First-principles data

NbCrSi [P-62m] by DFT (r2SCAN) => shear modulus 113.2 GPa, Young's modulus 279 GPa
V-Re-Rh compound V2ReRh9 [R3m] by DFT (r2SCAN) => shear modulus 149.9 GPa, Young's modulus 384 GPa
TiO2-II [Pbcn] by r2SCAN+U => shear modulus 98 GPa, Young's modulus 258 GPa; vs experiment: TiO2 (phase not stated): shear modulus 111.5 GPa (ceramic, pore-free); TiO2 (rutile, P42/mnm): Young's modulus 283 GPa (ceramic)
ErCrO4 [I41/amd] by DFT-PBE => shear modulus 49 GPa, Young's modulus 130 GPa
HoTa3WC5 [R3m], no spin by DFT-PBE => shear modulus 189 GPa, Young's modulus 463 GPa
Pt-Cu-Al compound Pt4CuAl3 [Pbam] by DFT-PBE => shear modulus 37 GPa, Young's modulus 103 GPa
MnAsO4·H2O [C2/c] by r2SCAN+U => shear modulus 34 GPa, Young's modulus 87 GPa
cerium aluminum fluoride CeAlF6 [R-3] by r2SCAN+U => shear modulus 19.3 GPa, Young's modulus 37 GPa
Sc-Pd-In compound ScPdIn2 [Cmcm] by DFT (r2SCAN) => shear modulus 36 GPa, Young's modulus 97 GPa
sodium bismuth aluminum oxide NaBiAl2O6 [R3] by DFT (r2SCAN) => shear modulus 89 GPa, Young's modulus 226 GPa
titanium platinum silicide TiPtSi [P-62m] by DFT (r2SCAN) => shear modulus 99.9 GPa, Young's modulus 258 GPa
Pt2SeS [P-4m2] by r2SCAN+rVV10 => shear modulus 27.9 GPa, Young's modulus 78.3 GPa